Simulation summary

Crystal & Space group & Case & Theory & E$_m$(V_Ca) along the lowest-barrier path (MLIP) [eV] \\
\hline
CaZrTeO$_6$ & P321 & ion: Ca, by: vacancy, directions: 1 & a learned potential (on structures that it relaxed and DFT didn't) & 2.13 \\